Computed values

Task: estimate the r2SCAN ΔSCF on r2SCAN+rVV10 geometries result for a C atom (bonded to 3 H and C; one of 3 alike) of intact adsorbed tBuCOOH on Mo(110) with one threefold-site O atom per two top-layer Mo atoms (2×1 periodicity) (coverage 0.89 × 10¹⁴ cm⁻²) (remark: not checked against measurements).
Answer: initial-state part of the C 1s shift (relative to C bonded to 3 H and C in gaseous tBuCOOH, a mean over 3 such atoms, after adding the adsorbate-free surface's work function) 0.99 eV

Task: estimate the PBEsol ΔSCF on HSE06 geometries result for a C atom (bonded to 1 H at 1.10 Å and 3 Si at 1.86 to 1.87 Å; bonded to the added H; 1.1 Å into the 4H-SiC from the interface) at interstitial H (charge 0; spin moment 1 μB; 0.1 Å into the 4H-SiC from the interface) in a stack of SiO2 on (1-100)-oriented SiC (4H polytype) (remark: atoms' shifts narrowly missed their lab check; one small model of the interface).
Answer: C 1s chemical shift due to initial-state effects, relative to the same atom in the defect-free system -0.42 eV and C 1s chemical shift due to final-state effects, relative to the same atom in the defect-free system 0.27 eV

Task: estimate the r2SCAN ΔSCF on r2SCAN+rVV10 geometries result for a C atom (in C2H3O2; bonded to 2 O and C) of the adsorbed product of the step OH* + AcOH → OAc* + H2O on hydroxylated bixbyite In2O3(111), with 3.4 bridging OH per nm² (coverage 0.56 per nm²) (remark: not checked against measurements; the product may have lower forms).
Answer: C 1s BE shift due to initial-state effects (ref. C bound to 2 O and C in AcOH vapour) -0.40 eV

Q: What does r2SCAN ΔSCF on r2SCAN+rVV10 geometries give for a C atom (in C6H14NSi; bonded to H, N and 2 C; one of 2 alike) of reacted SiH3(NiPr2) (split into C6H14NSi (on Pd) and 3 × H (on Pd)) on bare Pd(111) (coverage 0.95 per nm²) (remark: not checked against measurements; other products may be lower)?
A: The initial-state part of the C 1s shift (relative to C bonded to H, N and 2 C in gaseous SiH3(NiPr2), after adding the adsorbate-free surface's work function) is 1.31 eV.

Q: What does r2SCAN ΔSCF on r2SCAN+rVV10 geometries give for a C atom (in C3H9Si; bonded to 3 H and Si; one of 3 alike) of the adsorbed product of the step O-H* + SiMe3(NMe2) → O-SiMe3* + HNMe2 on (OH + H)/AlN(10-10) (one Al-OH bond per top Al, one N-H bond per top N) (coverage 1.08 × 10¹⁴ cm⁻²) (remark: not checked against measurements; the surface is metastable, as it has a lower form; the product may have lower forms)?
A: The initial-state C 1s binding-energy shift vs. C bound to 3 H and Si in gas-phase (dimethylamino)trimethylsilane (DMATMS) is 0.04 eV.

Q: What does r2SCAN ΔSCF on r2SCAN+rVV10 geometries give for a C atom (in C8H20N2Si; bonded to 2 H, N and C; one of 4 alike) of reacted SiH2(NEt2)2 (split into C8H20N2Si (on Ir) and 2 × H (on Ir)) on clean Ir(111) (coverage 0.63 × 10¹⁴ cm⁻²) (remark: not checked against measurements; other products may be lower)?
A: The initial-state part of the C 1s shift (relative to C bonded to 2 H, N and C in gaseous SiH2(NEt2)2, after adding the adsorbate-free surface's work function) is 1.80 eV.

Task: estimate the r2SCAN ΔSCF on r2SCAN+rVV10 geometries result for a C atom (bonded to 3 H and C) of intact adsorbed EtNH2 on bare (110) face of NiAl (coverage 1.08 × 10¹⁴ cm⁻²) (remark: not checked against measurements).
Answer: initial-state part of the C 1s shift (relative to C bonded to 3 H and C in gaseous EtNH2, after adding the adsorbate-free surface's work function) 1.74 eV

Task: estimate the r2SCAN ΔSCF on r2SCAN+rVV10 geometries result for a C atom (in C2H7NSSb; bonded to 3 H and N; one of 2 alike) of the adsorbed product of the step O-Sb(NMe2)2* + H2S → O-Sb(NMe2)(SH)* + HNMe2 (earlier: Sb(NMe2)3 binds at O-H and loses NMe2 as HNMe2) on hydroxylated α-cristobalite SiO2(101) (single silanols, 4.9 OH/nm²) (coverage 0.61 × 10¹⁴ cm⁻²) (remark: not checked against measurements; the product may have lower forms).
Answer: initial-state part of the C 1s shift (relative to C bonded to 3 H and N in gaseous Sb(NMe2)3) 1.00 eV